First-principles data

Crystal & Space group & Case & Theory & Remark & Result \\
\hline
Al$_{3}$NP$_{2}$ & #115 & neutral phosphorus on the aluminum site (P$_\text{Al}$) (site 2 of 3), pure-element reservoirs, 48-atom supercell & HSE06 & doubtful: it includes the strain energy of another functional's geometry & formation energy E$_{f}$ 3.1 eV \\
(110)-oriented YTaN$_{2}$O surface & #62 & 9.2-Å-thick slab & HSE06 & - & surface energy γ 1.8 J/m² \\
(11$\bar{2}$0)-oriented MgSc$_{2}$MnO$_{6}$ surface & #148 & 5.3-Å-thick slab & HSE06 & - & net magnetization 0.3 μ_B/atom \\
(10$\bar{1}$1)-oriented Rh$_{3}$In$_{4}$ surface & #166 & 11.5-Å-thick slab & r2SCAN+SOC & - & computed E$_{g}$ 0.0 eV \\
K$_{3}$ScF$_{6}$ & #12 & - & r2SCAN+rVV10 & - & formation energy -3.6 eV/atom \\
La$_{2}$Sc$_{2}$HfZrPt$_{4}$ & #21 & - & r2SCAN & - & transverse acoustic velocity v$_{T}$ in polycrystalline form 1.649 km/s; Debye temperature (elastic) 195.0 K \\
Ge11Si & P-4m2 & neutral Cu interstitial, 24-atom cell & HSE06 & - & computed highest occupied to lowest unoccupied eigenvalue gap 0.000 eV \\
In$_{5}$AlP$_{2}$As$_{4}$ & #156 & neutral missing phosphorus atom (v$_\text{P}$) (next to 4 In), 48-atom simulation cell & MS1 & doubtful: the moment doesn't fit the electron count, so bands are partly filled on this k-mesh & total spin moment per cell 0.556 μB; max. atomic spin moment m$_{s}$ 0.050 μB \\
La$_{2}$Rh$_{3}$Zn & #166 & neutral hydrogen interstitial (H$_\text{i}$), pure-element reservoirs, 24-atom supercell & PET-MAD-S 1.6 (machine-learned potential) & - & formation energy E$_{f}$ -0.2 eV \\
Cd$_{3}$HgSe$_{4}$ & #26 & - & HSE06 & - & computed E$_{g}$ 1.1 eV \\
(110)-oriented Sr$_{3}$In$_{2}$As$_{4}$ surface & #12 & 12.1-Å-thick slab & HSE06 & - & surface energy γ 0.5 J/m² \\
BaAg$_{2}$SiSTe$_{3}$ & #8 & boron-on-silicon substitution (B$_\text{Si}$), 1 out of 4 & r2SCAN & - & substitution energy 1.3 eV \\
(10$\bar{1}$0)-oriented MgSc$_{2}$Pd$_{3}$ surface & #164 & 4.0-Å-thick slab & r2SCAN & - & mean nearest-neighbour distance 2.635 Å; slab thickness between the outermost nuclei 2.808 Å; shortest interatomic distance 2.575 Å \\
Y$_{6}$Rh$_{2}$AlIn$_{5}$Ge$_{4}$ & #38 & - & PET-OMAD-S (machine-learned potential) & - & formation energy -0.8 eV/atom \\
Ba4SnF10 & I4/m & (100) surface, 9.6 Å film & PBEsol & - & electron affinity χ 1.1 eV \\
Ni$_{6}$InSn & #187 & - & HSE06 & - & electronic density of states near the Fermi level (within about 0.4 eV) 0.539 states/eV per atom \\